First-principles data

According to RPBE//rev-vdW-DF2, cyclo[C(CH3)(SiH2)CHCHCHCH] adsorbed on Sc/Si-terminated ScSi(010) (axes c < a < b) (remark: the same calculation in rev-vdW-DF2 missed its lab check; the program warned about an electronic state) has an E$_{f}$ [CH$_{4}$(g)/SiH$_{4}$(g)/H$_{2}$(g) reference] of 6.86 eV.
At the rev-vdW-DF2 level, SiH3 adsorbed on Ni/Si-terminated NiSi(111) (remark: this method missed its lab check) shows a formation energy ΔE$_{f}$ with respect to gaseous SiH$_{4}$ and H$_{2}$ of -0.88 eV.
According to optB88-vdW//rev-vdW-DF2, C2H5 adsorbed on Si-terminated ZrSi2(021) (axes c < a < b) (remark: the same calculation in rev-vdW-DF2 missed its lab check) has a formation energy ΔE$_{f}$ with respect to gaseous CH$_{4}$ and H$_{2}$ of 0.27 eV.
According to optB88-vdW//rev-vdW-DF2, H adatom on the Ru(10-15) surface with an initial O areal density of 11.8 nm⁻² (simulation cell of 1.35 nm² in the surface plane) (remark: the same calculation in rev-vdW-DF2 missed its lab check on clean surfaces; the search may have missed a lower arrangement of the layer) has a formation energy w.r.t. H$_{2}$ gas of -0.02 eV and an E$_{ads}$ − E$_{ads}$(clean surface), positive if weaker of 0.59 eV.
According to r2SCAN+rVV10//rev-vdW-DF2, Ta(CH$_{3}$O)$_{2}$ adsorbed on the (110) facet of Al$_{3}$Ta with Al as the terminating layer (remark: the same calculation in rev-vdW-DF2 missed its lab check) has a ΔE$_{f}$ [Ta(s), CH$_{4}$(g), H$_{2}$O(g), H$_{2}$(g) reference] of 0.60 eV.
At the r²SCAN level, F interstitial in amorphous In-Zn-O (In:Zn = 2:1) (site of a threefold-coordinated fluoride anion at charge -1, F bound to Zn at 1.99 and 2.17 Å and In at 2.55 Å, E$_{F}$ at the bottom of the conduction band, ½F$_{2}$ reference) (remark: a learned potential made the glass; not checked against measurements; one site in one model) shows an E$_{f}$ (q = -1) of -2.92 eV.
At the r²SCAN level, oxygen interstitial (O_i) in a-In-Ga-Zn-O with In:Ga:Zn = 1:4:1 (at a site where it rests at charge 0 as a peroxide ion, with O bonded to Zn at 1.96 Å, Ga at 2.08 Å, and O bonded to Ga at 1.88 Å, Zn at 2.08 Å, Fermi level at the conduction band minimum, against ½O2) (remark: a learned potential made the glass; not checked against measurements, and a related check on crystals missed; one site in one model) shows an E$_{f}$ (q = 0) of 0.59 eV and an E$_{f}$ (q = -2) of -0.68 eV.
According to RPBE//rev-vdW-DF2, AlCpCl adsorbed on Al/Co-terminated CoAl(110) (remark: the same calculation in rev-vdW-DF2 missed its lab check) has a ΔE$_{f}$ [Al(s), CH$_{4}$(g), HCl(g), H$_{2}$(g) reference] of 4.01 eV.
According to optB88-vdW//rev-vdW-DF2, CH$_{2}$C(CH$_{2}$)NH$_{2}$(ads) on β-Mo$_{2}$N(001) (Mo/N-term.) (remark: the same calculation in rev-vdW-DF2 missed its lab check; the program warned about an electronic state) has an E$_{f}$ [CH$_{4}$(g)/NH$_{3}$(g)/H$_{2}$(g) reference] of 1.14 eV.
At the r²SCAN level, N on O's site in amorphous In-Ga oxide (In:Ga = 3:1) (at an O site originally bonded to In at 2.06 Å, In at 2.07 Å, In at 2.10 Å, Fermi level at the conduction band minimum, against ½N2 and ½O2) (remark: a learned potential made the glass; not checked against measurements, and a related check on crystals missed; a single hole may be bound too weakly; one site in one model) shows an E$_{f}$ (q = 0) of 4.65 eV.
According to HSE06 (relaxed in HSE06), a-InGaZnO (In:Ga:Zn = 2:1:1) with one O atom replaced by N (O site, d(O–Ga) = 1.86, 1.90 Å and d(O–In) = 2.05 Å in the pristine structure, E$_{F}$ = E$_{CBM}$, chemical potentials from ½N$_{2}$ and ½O$_{2}$) (remark: a learned potential made the glass; not checked against measurements, and a related check on crystals missed; one site in one model) has an E$_{f}$ (q = +1) of 5.52 eV, an E$_{f}$ (q = 0) of 4.37 eV and an E$_{f}$ (q = -1) of 4.06 eV.
According to r²SCAN, O-vacancy defect near the interface of an amorphous Al$_{2}$O$_{3}$ film on amorphous InGaZnO$_{4}$ (0.4 Å from interface 2 in a-Al$_{2}$O$_{3}$, coordinated by 2 Al and 2 In, E$_{F}$ at the a-InGaZnO$_{4}$ VBM, chemical potential referenced to O$_{2}$ molecules) (remark: one site in one model; includes a wider rearrangement of the stack; not converged with the cell's size; an unsure charge correction; a lower structure may be missing; not checked against measurements) has an E$_{f}$ (q = +2) of 0.51 eV.
According to RPBE//rev-vdW-DF2, SiCl adsorbed on the (110) facet of Mo$_{3}$Si with Si as the terminating layer (remark: the same calculation in rev-vdW-DF2 missed its lab check) has an E$_{f}$ [SiH$_{4}$(g)/HCl(g)/H$_{2}$(g) reference] of -1.09 eV.
At the RPBE//rev-vdW-DF2 level, the CHCHCCO adsorbate on Cu(111) (remark: the same calculation in rev-vdW-DF2 missed its lab check) shows an E$_{f}$ [CH$_{4}$(g)/H$_{2}$O(g)/H$_{2}$(g) reference] of 7.95 eV.
According to DD-PBE0, N_O in amorphous Ga-Zn oxide (Ga:Zn = 1:5) (Fermi level at the conduction band edge, reference states ½N$_{2}$ and ½O$_{2}$, oxygen site with original nearest neighbors Ga (1.82 Å) and Zn (1.96, 2.02, 2.38 Å)) (remark: a learned potential made the glass; not checked against measurements, and a related check on crystals missed; a single hole may be bound too weakly; one site in one model) has an E$_{f}$ (q = 0) of 4.44 eV.
At the rev-vdW-DF2 level, the CHCCH adsorbate on Rh(211) (remark: this method missed its lab check) shows a formation energy ΔE$_{f}$ with respect to gaseous CH$_{4}$ and H$_{2}$ of 2.69 eV.
According to r2SCAN+rVV10//rev-vdW-DF2, OH adsorbed on Mo(110) with an F precoverage of 10.7 nm⁻² (simulation cell of 1.12 nm² in the surface plane) (remark: the same calculation in rev-vdW-DF2 missed its lab check on clean surfaces; the layer has a lower arrangement that the search missed) has a formation energy ΔE$_{f}$ with respect to gaseous H$_{2}$O and H$_{2}$ of -1.53 eV and an E$_{ads}$ − E$_{ads}$(clean surface), positive if weaker of 0.03 eV.
According to r2SCAN+rVV10//rev-vdW-DF2, OH on the Si-terminated C49-TiSi$_{2}$(021) surface (a < c < b) (remark: the same calculation in rev-vdW-DF2 missed its lab check) has a formation energy ΔE$_{f}$ with respect to gaseous H$_{2}$O and H$_{2}$ of -1.47 eV.
At the HSE06 (relaxed in HSE06) level, N_O in amorphous In-Ga oxide (In:Ga = 1:5) (O site, host d(O–Ga) = 1.89, 1.93, 2.06, 2.28 Å, E$_{F}$ = E$_{CBM}$, μ = ½E(N$_{2}$) and ½E(O$_{2}$)) (remark: a learned potential made the glass; not checked against measurements, and a related check on crystals missed; one site in one model; includes a lasting rearrangement of the glass) shows an E$_{f}$ (q = +1) of 6.54 eV.
According to rev-vdW-DF2, TiH(NH$_{2}$)* on N/Ti-terminated TiN(100) (remark: this method missed its lab check) has a ΔE$_{f}$ vs. Ti(s) and NH$_{3}$(g) of -0.72 eV.
At the RPBE//rev-vdW-DF2 level, the Ir(CH$_{2}$CHCHCH$_{2}$) adsorbate on Ir(211) (remark: the same calculation in rev-vdW-DF2 missed its lab check) shows an energy of formation from Ir(s), CH$_{4}$(g) and H$_{2}$(g) of 3.32 eV.
At the HSE06 (relaxed in HSE06) level, the H2O/2OH defect from one additional water molecule in amorphous In-Ga-Zn-O (cation composition 4:1:1) (at a site beside a void where it rests at charge 0 as two hydroxyls, with O bonded to Zn at 2.08 Å, In at 2.26 Å, In at 2.26 Å, and O bonded to In at 2.09 Å, In at 2.17 Å, Fermi level at the conduction band minimum, against water vapour) (remark: a learned potential made the glass; not checked against measurements, and a related check on crystals missed; without dispersion; one site in one model) shows an E$_{f}$ (q = 0) of -0.78 eV.
According to HSE06+D3(BJ), V_O near the a-HfO$_{2}$/1L-WSe$_{2}$ interface (molecular O$_{2}$ reference state, Fermi level at E$_{v}$ of the WSe$_{2}$ monolayer, site bonded to 3 Hf lying 4.2 Å into amorphous HfO$_{2}$ from interface 2) (remark: one site in one model; not converged with the cell's size; not checked against measurements) has an E$_{f}$ (q = 0) of 6.42 eV.
At the optB88-vdW//rev-vdW-DF2 level, CH adsorbed on Si-terminated CoSi2(111) precovered with 16.1 Si per nm² (1.12 nm² cell) (remark: the same calculation in rev-vdW-DF2 missed its lab check on clean surfaces) shows a formation energy ΔE$_{f}$ with respect to gaseous CH$_{4}$ and H$_{2}$ of 2.42 eV and an E$_{ads}$ − E$_{ads}$(clean surface), positive if weaker of 0.47 eV.
At the HISS level, a near-interface V_O at Si(001)/SiO$_{2}$, interface model 3 (2.7 Å deep in amorphous SiO$_{2}$ measured from interface 1, site bonded to 2 Si atoms, Fermi level at the VBM of Si, O$_{2}$ molecules as reservoir) (remark: one site in one model; not converged with the cell's size; not checked against measurements) shows an E$_{f}$ (q = +2) of 8.97 eV.
According to HISS, F_O in amorphous In-Zn oxide (In:Zn = 5:1) (O site, d(O–Zn) = 1.87, 1.91 Å and d(O–In) = 2.03 Å in the pristine structure, E$_{F}$ = E$_{CBM}$, chemical potentials from ½F$_{2}$ and ½O$_{2}$) (remark: a learned potential made the glass; not checked against measurements; one site in one model) has an E$_{f}$ (q = +1) of -1.66 eV.
According to r2SCAN+rVV10//rev-vdW-DF2, Hf(NH3)I3 adsorbed on Hf/N-terminated HfN(100) (remark: the same calculation in rev-vdW-DF2 missed its lab check; the program warned about an electronic state) has a ΔE$_{f}$ [Hf(s), HI(g), NH$_{3}$(g), H$_{2}$(g) reference] of -8.67 eV.
At the DD-PBE0 level, fluorine interstitial (F_i) in a-In-Ga-Zn-O with In:Ga:Zn = 2:3:1 (fluoride site at q = -1, bond lengths F–Zn 2.14 Å, F–In 2.20 and 2.29 Å, Fermi level at the CBM, relative to ½F$_{2}$) (remark: a learned potential made the glass; not checked against measurements; one site in one model) shows an E$_{f}$ (q = -1) of -3.99 eV.
At the r²SCAN level, interstitial H near the interface of amorphous HfO2 on amorphous InGaZn4O7 (0.5 Å into the amorphous InGaZn4O7 from interface 2, bonded to 1 O at charge +1, bonded to 2 Zn at charge -1, Fermi level at the VBM of amorphous InGaZn4O7, against H2 molecules) (remark: one site in one model; not checked against measurements) shows an E$_{f}$ (q = +1) of -2.51 eV.
At the optB88-vdW//rev-vdW-DF2 level, CNH$_{2}$* on Al/Ir-terminated IrAl(110) (remark: the same calculation in rev-vdW-DF2 missed its lab check) shows an E$_{f}$ [CH$_{4}$(g)/NH$_{3}$(g)/H$_{2}$(g) reference] of 1.08 eV.
At the r2SCAN+rVV10//rev-vdW-DF2 level, OH adsorbed on the (110) facet of Mo$_{5}$Si$_{3}$ with Si as the terminating layer (remark: the same calculation in rev-vdW-DF2 missed its lab check) shows a formation energy ΔE$_{f}$ with respect to gaseous H$_{2}$O and H$_{2}$ of -1.08 eV.
At the DD-PBE0 level, N on O's site in amorphous In-Zn oxide (In:Zn = 1:1) (at an O site originally bonded to Zn at 1.97 Å, In at 2.17 Å, In at 2.17 Å, In at 2.22 Å, Fermi level at the conduction band minimum, against ½N2 and ½O2) (remark: a learned potential made the glass; not checked against measurements, and a related check on crystals missed; one site in one model) shows an E$_{f}$ (q = +1) of 5.75 eV and an E$_{f}$ (q = -1) of 4.15 eV.